At the r2SCAN+rVV10 level, cubic Nb3Al2C(100)/cubic In2O3(100) shows a shortest distance across of 1.79 Å.
At the r2SCAN+rVV10 level, P-3m1 Ta2C(0001) on R-3m CsICl2(01-12) shows a shortest distance across of 2.50 Å and an interface dipole of -0.198 eV.